Zr2MoAu (Fm-3m), +2% biaxial strain in the (001) plane by HISS → volume 19.3 Å³/atom
Ni3In (Pm-3m) by HSE12 → volume 13.0 Å³/atom